Computed values

According to LDA, orthorhombic Mn2GaAl (Pmmm) (spins antiparallel between neighbouring (100) planes) (remark: doubtful: it includes the strain energy of another functional's geometry) has a total energy relative to the ferromagnetically initialized calculation of 205.4 meV per Mn atom.

According to PBE, monoclinic MnSbSe2I (C2/m) (spin-unpolarized) has a total energy relative to the ferromagnetically initialized calculation of 1413 meV per Mn atom.

According to RPBE, tetragonal YMn2Ge2C (P4/mmm) (spin-unpolarized) (remark: doubtful: it includes the strain energy of another functional's geometry) has a total energy relative to the ferromagnetically initialized calculation of 32.11 meV per Mn atom.

According to r²SCAN, tetragonal CsRbMnCl4 (I4mm) (spins antiparallel between neighbouring (101) planes) (remark: doubtful: it includes the strain energy of another functional's geometry) has a total energy relative to the ferromagnetically initialized calculation of -25.13 meV per Mn atom.

At the PBEsol level, orthorhombic Sr2Mn2O5 (Pbam) (spin-unpolarized) shows a total energy relative to the ferromagnetically initialized calculation of 1047 meV per Mn atom.

According to PBE, L12 MnPt3 (Pm-3m) (spins alternating (001) planes) (remark: doubtful: it includes the strain energy of another functional's geometry) has a total energy relative to the ferromagnetically initialized calculation of 33.20 meV per Mn atom.

At the LAK level, tetragonal Mn2GaAlSn2 (P4mm) (spin-unpolarized) (remark: doubtful: it includes the strain energy of another functional's geometry) shows a total energy relative to the ferromagnetically initialized calculation of 1151 meV per Mn atom.

At the TPSS level, orthorhombic BaSrMn2O5 (Pmc2_1) (spin-unpolarized) (remark: doubtful: it includes the strain energy of another functional's geometry) shows a total energy relative to the ferromagnetically initialized calculation of 1512 meV per Mn atom.